At the DFT-LDA level, Hf$_{2}$ZrCr$_{3}$N$_{6}$ (#189) shows a ΔH$_{f}$ of -1.18 eV/atom.
At the mBEEF level, Mn$_{5}$SeTe$_{4}$ (#119) (FM ordering) (remark: doubtful: it includes the strain energy of another functional's geometry) shows a ΔH$_{f}$ of -0.54 eV/atom.
At the r²SCAN level, Sn$_{3}$Ge$_{12}$C (#156) shows a ΔH$_{f}$ of 0.26 eV/atom.
According to r²SCAN, Sc$_{2}$TiN$_{3}$ (#164) has a ΔH$_{f}$ of -2.14 eV/atom.
At the HSE level, InAl3NAs3 (P3m1) (remark: doubtful: it includes the strain energy of another functional's geometry) shows a ΔH$_{f}$ of -0.30 eV/atom.
At the GGA-PBEsol level, Mo$_{3}$Pt$_{5}$ (#55) shows a ΔH$_{f}$ of -0.25 eV/atom.
According to AM05, GeCPb6 (Cmm2) (remark: doubtful: it includes the strain energy of another functional's geometry) has a ΔH$_{f}$ of 0.49 eV/atom.
At the r²SCAN level, PbGe$_{2}$Se$_{2}$Te (#156) shows a ΔH$_{f}$ of -0.25 eV/atom.
At the HSE level, Ba$_{2}$Au$_{2}$AsSb (#187) (remark: doubtful: it includes the strain energy of another functional's geometry) shows a ΔH$_{f}$ of -1.03 eV/atom.
According to r²SCAN, CsTlCu$_{2}$Cl$_{4}$ (#23) has a ΔH$_{f}$ of -1.14 eV/atom.
According to r²SCAN, LTO La$_{2}$NiO$_{4}$ has a ΔH$_{f}$ of -3.01 eV/atom.
At the GGA-PBEsol level, Ca$_{2}$MgRh$_{2}$ (#71) shows a ΔH$_{f}$ of -0.36 eV/atom.